Computed values

Q: What does vdW-DF2 give for tetragonal FeRhCaP$_2$ in I$\bar{4}$m2 (remark: doubtful: it relaxed to a cell whose proportions differ from the given one's by over 8%)?
A: The volume is 17.7 Å3/atom.

Q: What does r²SCAN give for rhombohedral MoPbF$_6$ in R$\bar{3}$m?
A: The lattice parameter along the a axis is 7.279 Å, the cell length c is 7.237 Å, the crystal density is 6.257 g/cm³, the mean distance to the closest neighbouring atom is 2.050 Å and the closest interatomic contact involving lead is 2.670 Å.

Q: What does r2SCAN+D3(BJ) give for rhombohedral GeTiSe$_3$ in R$\bar{3}$?
A: The magnetic moment is 0.10 μ_B/atom.

Q: What does DD-PBE0 give for monoclinic C$_6$H$_4$ClNO in P2$_1$?
A: The theoretical energy band gap is 2.69 eV.

Q: What does vdW-DF2 give for orthorhombic InAuAgBa$_2$ in Imm2 (remark: doubtful: it relaxed to a cell whose proportions differ from the given one's by over 8%)?
A: The density of electronic states g(E) within roughly 0.2 eV on either side of the Fermi level is 0.792 states/eV per atom.

Task: estimate the r²SCAN result for Hf3IrPdIn3 in P-6 (-2% biaxial strain in the (11-20) plane).
Answer: cell length c 3.247 Å, crystal density 12.57 g/cm³, mean distance to the closest neighbouring atom 2.784 Å, shortest Ir–X distance (X in the first shell) 2.699 Å, longest Ir bond length in the first coordination shell 3.247 Å and lattice strain perpendicular to the (11$\bar{2}$0) planes 1.990 %

Q: What does PBEsol+SOC give for tetragonal moly disilicide (MoSi$_2$) in P4/mmm (in the FeSi$_2$ lattice)?
A: The density of electronic states g(E) within roughly 0.2 eV on either side of the Fermi level is 0.650 states/eV per atom.

Q: What does r²SCAN give for tetragonal SnPd$_6$Hf in P4/mmm (in the HfRh$_6$Sn lattice)?
A: The density of electronic states g(E) within roughly 0.2 eV on either side of the Fermi level is 0.178 states/eV per atom.